Calculations on a loss peak (mostly the O-H stretch of weakly hydrogen-bonded OH bonded to Si) in the infrared difference spectrum (after less before, reacting groups only, field normal to the surface, 20 cm-1 line width) of the step O-MoCl4* + BEt3 → O-MoEtCl3* + BEt2Cl (earlier: MoCl5 binds at O-H and loses Cl as HCl) on hydroxylated α-cristobalite SiO2(101) (single silanols, 4.9 OH/nm²) (simulation cell of 1.6 nm²) with r2SCAN+rVV10 (remark: not checked against measurements; the product may have lower forms) yield an infrared intensity lost (per cell, as that of one line of the same height) of 150 km/mol.